| crystal | space group | case | method | remark | result |
|---|---|---|---|---|---|
| amorphous Ga-Zn oxide (Ga:Zn = 1:5) | - | Zn atom (bonded to 4 O; 3.36 Å from the defect) at an O vacancy (charge 0; the missing O was bonded to 1 Ga and 2 Zn; nearest metals Ga at 1.6 Å, Zn at 1.6 Å, Zn at 1.7 Å, Zn at 3.2 Å and Ga at 3.3 Å) | LAK on r2SCAN geometries | such values missed their lab check; a learned potential made the glass | C_Q (e²qQ/h) of ⁶⁷Zn -30.0 MHz |
| InGaZnO4 | P2/m | Ti on Ga's site, Ga and Zn ordered in rows, charge +1 | r²SCAN | such values missed their lab check, which had only other elements | Ga 2p XPS binding energy shift from the pristine host (initial-state approximation, one atom 3.2 Å away from the defect center) 0.52 eV; Zn 2p BE(defective) − BE(pristine), initial state only, 4-atom mean for the lower-valued of 2 kinds of site at 3.3 Å from the defect centre 0.43 eV; initial-state ΔEB(Zn 2p) w.r.t. perfect crystal (avg. of 2 atoms at r = 3.3 Å from defect center, higher-valued of 2 site types at this r) 0.48 eV; Ga 2p binding-energy shift from the defect-free crystal in the initial-state approximation (average of 2 atoms 3.3 Å from the defect center) 0.38 eV; In 3d XPS binding energy shift from the pristine host (initial-state approximation, one atom 3.6 Å away from the defect center) 0.33 eV |
| ditantalum nitride (Ta₂N) | P3̄1m, #162 | Fᵢ center, HF and H₂ partial pressures of 1 bar each, compound formation neglected | r²SCAN | not checked against measurements | base-10 logarithm of the solid solubility of fluorine at 100 °C in atoms per matrix atom -36.9; base-10 logarithm of the solid solubility of fluorine at 400 °C in atoms per matrix atom -22.8; base-10 logarithm of the solid solubility of fluorine at 800 °C in atoms per matrix atom -16.2 |
| clean W(110) vs. amorphous SiO₂ with 4.1 OH/nm² | - | initial uptake of HfCl4 after the inhibitor HCOOH (100 Pa; a layer with a one-molecule gap in each cell wherever it stays), partial pressure of the precursor: 10 Pa | transition-state theory on r2SCAN+rVV10 (no better than guessing on published processes) | this method missed its lab check on sticking probabilities; first steps on ideal surfaces, not a film's selectivity; one patch of a glass that a learned potential made; the limits are for a further step that takes 1 s or no time; the slab has a lower form; this approach missed its lab check on selectivity; uptake on SiO2 may be too low; uptake on W(110) is rough | lower limit of log10 of the uptake-rate ratio W(110)/SiO₂ at 250 °C -9.7; upper bound on log10 of the uptake-rate ratio, W(110) to SiO₂, at 250 °C 0.0 |
| hydroxylated MgO(111), with 13.1 bridging OH per nm² | - | reaction O-H* + InMe3 → O-InMe2* + CH4 (first ligand exchange), computational cell spanning 0.91 nm^2 | RPBE//r2SCAN+rVV10 | not checked against measurements | adsorption energy E_ads of the reactant (negative = exothermic) 0.07 eV; ΔE from infinitely separated reactants to infinitely separated products -0.59 eV; relative energy of the adsorbed product state before desorption (separated reactants = 0) -0.42 eV; desorption energy of the gas-phase product -0.17 eV |
| gaseous CHF2CH2 | - | name: 2,2-difluoroethyl radical | ωB97M-V without VV10//ωB97X-D3(BJ) | not checked against measurements | isotropic static electronic polarizability 4.32 Å3 |
| silicon dioxide (SiO₂) | - | primary knock-on oxygen atom, α-quartz form, 0 K, 180-atom system, knock-on in the [1 -0.75 -0.25 0.2] direction of an atom with 2 bonded Si neighbours, aimed 66° away from one, initial line of flight missing the O site 3.0 Å ahead by 1.4 Å | r2SCAN molecular dynamics | this method missed its lab check in oxides; may be off, as a trajectory didn't conserve energy well; from the kinematics of one head-on collision with a free atom | threshold Xe ion energy for any lasting displacement damage 42.3 eV; threshold electron energy for any lasting knock-on damage 108 keV |
| Al/Ir-terminated IrAl(110) with adsorbed Al(C₂H₅)F | - | - | rev-vdW-DF2 | this method missed its lab check | formation energy relative to Al(s), CH₄(g), HF(g) and H₂(g) -2.05 eV |